According to DFT-r2SCAN, the recoil ejection of Si from the surface of Br/Si(100)-(2×1) (two Br per dimer, one on each atom) (outward normal recoil of Si (4 Si-Si surface bonds, depth 3.31 Å below the top atom), cell area 1.18 nm², 0 K) has a mean length of its Si–Si bonds with the surface prior to the kick of 2.35 Å.